compound	space group	system	lab value	theory	remark	result
Pd₂CuAgH₂	Cmmm	-	-	anisotropic Eliashberg theory in PBEsol	-	T_c (aniso. Eliashberg) 0.7 K
Ca₂TlPb	Fm3̄m	-	-	DFT (PBEsol)	-	ω_log 6.9 meV; London penetration depth λ_L in the clean limit 37 nm; clean-limit coherence length 1798 nm; λ⟨ω²⟩ 48 meV²
Ac4O5Te	P-3m1	-	-	a calculation of effective masses (r²SCAN on HSE06's structure, without spin-orbit coupling)	or more	hole effective mass in the heaviest direction 50 m_e
ordered Na₀.₅Li₂.₅Sn	R3m	wavelength: 633, thickness: 10	-	DFT (PBEsol)	-	a* -8; CIE 1976 colour parameter b* -33; chroma 34; flat-surface solar absorptance 41 %; light transmittance τ_v of a layer of thickness 10 nm under daylight illumination 62 %; bandwidth of hyperbolic dispersion 0.00 eV
CsPt4Si4	I422	-	-	DFT (r2SCAN)	-	magnetization M 0.00 Bohr magnetons per atom
KSnN	P6₃mc	-	-	optB86b-vdW	-	density ρ 4.64 g/cc
wurtzite BP	-	carriers: holes, per-atom: 0.1	-	DFT (r2SCAN)	-	r2SCAN superconducting transition temperature at a doping of 0.1 holes per atom 0.8 K; superconducting T_c from an anisotropic r2SCAN calculation at a hole concentration of 0.1 per atom 0.8 K; λ (r2SCAN, 0.1 holes/atom) 0.34; ω_log (r2SCAN, 0.1 holes/atom) 59.3 meV
Li₂PtF	R3̄m	-	-	DFT (PBEsol)	-	phonon-limited resistivity along the most conductive direction at room temperature 4.70 micro-ohm cm; maximum-to-minimum directional resistivity ratio 46.36; phonon-limited electrical resistivity at 77 K from the Ziman formula 1.13 micro-ohm cm; temperature coefficient of the phonon-limited resistivity at room temperature 0.36 % per K; Drude scattering time τ at room temperature 24.1 fs; Drude plasma frequency ω_p from PBEsol 5.39 eV
TbAlGeTe	P3m1	-	-	hybrid DFT (HSE06)	4f levels left out	computed E_g (direct) 1.33 eV
K₃AsO₃	P2₁3	temperature: 300	-	Boltzmann equation in PET-MAD, on a structure that the potential relaxed and DFT didn't	-	relative coherence contribution to the lattice thermal conductivity at room temperature (BTE, machine-learned potential) 43 %; proportion of heat-carrying phonon scattering due to 4-phonon interactions at room temperature (Peierls-Boltzmann equation, machine-learning force field) 17 %; MLIP-BTE mean free path Λ_50 at 50% thermal conductivity accumulation at room temperature 8.3 nm
LaPdH₃	Pm3̄m	-	-	DFT (r2SCAN)	-	ρ_ph(300 K) along the best-conducting direction (r2SCAN) 58.26 micro-ohm cm; resistivity anisotropy ρ_max/ρ_min (r2SCAN) 1; r2SCAN electron-phonon resistivity at 77 K in the Ziman approximation 9.92 micro-ohm cm; temperature coefficient of the phonon-limited resistivity at room temperature 0.441 % per K; electron transport lifetime τ_tr at room temperature (Drude model, r2SCAN) 12.2 fs; r2SCAN plasma frequency 2.62 eV
AgI	P3m1	-	AgI (wurtzite, P63mc): band gap 2.8 eV (300 K)	hybrid DFT (HSE06)	-	computed E_g (direct) 2.63 eV